Simulation summary

| Compound | Symmetry | Functional | Result |
|---|---|---|---|
| RbSnGe2As3 | Pnma, #62 | DFT (r2SCAN) | density 4.62 g/cm^3; ΔE vs. competing phases -4 meV/atom; atomisation energy per atom 3.19 eV per atom |
| BaBeGe | P63/mmc, #194 | DFT (r2SCAN) | density 4.86 g/cm^3; atomisation energy per atom 3.59 eV per atom; electronic density of states at the Fermi level N(EF) 0.30 per eV per atom |
| ZnHfN2 | Pna21, #33 | DFT (r2SCAN) | density 8.44 g/cm^3; ΔE vs. competing phases 56 meV/atom; atomisation energy per atom 5.47 eV per atom |
| CaTi2NbIn2 | P4/mmm, #123 | DFT (r2SCAN) | density 5.95 g/cm^3; ΔE vs. competing phases 31 meV/atom; atomisation energy per atom 4.07 eV per atom; electronic density of states at the Fermi level N(EF) 0.71 per eV per atom |
| SbBO4 | I41/amd, #141 | DFT (r2SCAN) | density 6.05 g/cm^3; ΔE vs. competing phases 91 meV/atom; atomisation energy per atom 5.14 eV per atom |
| LaZnAl3 | I4mm, #107 | DFT (r2SCAN) | density 4.66 g/cm^3; ΔE vs. competing phases -16 meV/atom; atomisation energy per atom 3.71 eV per atom; electronic density of states at the Fermi level N(EF) 0.27 per eV per atom |
| half-Heusler LiInSi | - | r2SCAN+rVV10 | density 4.15 g/cm^3; ΔE vs. competing phases 38 meV/atom; atomisation energy per atom 3.23 eV per atom |
| Re3TcRu2B9 | P3m1, #156 | DFT (r2SCAN) | density 11.12 g/cm^3; ΔE vs. competing phases 21 meV/atom; atomisation energy per atom 6.88 eV per atom; electronic density of states at the Fermi level N(EF) 0.29 per eV per atom |
| Ba6Ru2NH12F | P4/mnc | DFT (r2SCAN) | density 5.42 g/cm^3; ΔE vs. competing phases 30 meV/atom; atomisation energy per atom 3.54 eV per atom |
| Ag3Sn2Ge3As6 | I-43m | DFT (r2SCAN) | density 6.33 g/cm^3; ΔE vs. competing phases -13 meV/atom; atomisation energy per atom 3.21 eV per atom |
| ZnAl | I41md, #109 | DFT (r2SCAN) | density 4.71 g/cm^3; ΔE vs. competing phases 78 meV/atom; atomisation energy per atom 2.45 eV per atom; electronic density of states at the Fermi level N(EF) 0.27 per eV per atom |
| Y4Se3S | Cmmm, #65 | r2SCAN+rVV10 | density 5.62 g/cm^3; ΔE vs. competing phases 4 meV/atom; atomisation energy per atom 5.67 eV per atom; electronic density of states at the Fermi level N(EF) 0.37 per eV per atom |
| BaAl2Si2 | Pnma, #62 | r2SCAN+rVV10 | density 3.54 g/cm^3; ΔE vs. competing phases -90 meV/atom; atomisation energy per atom 4.25 eV per atom; electronic density of states at the Fermi level N(EF) 0.08 per eV per atom |
| CsKPdC2 | C2/m | DFT (r2SCAN) | density 3.77 g/cm^3; ΔE vs. competing phases 9 meV/atom; atomisation energy per atom 4.22 eV per atom |
| In7AlO12 | P42/nmc | DFT (r2SCAN) | density 6.68 g/cm^3; ΔE vs. competing phases 56 meV/atom; atomisation energy per atom 4.68 eV per atom |
| NbWO5 | C2/c, #15 | r2SCAN+U | density 6.91 g/cm^3; ΔE vs. competing phases 32 meV/atom |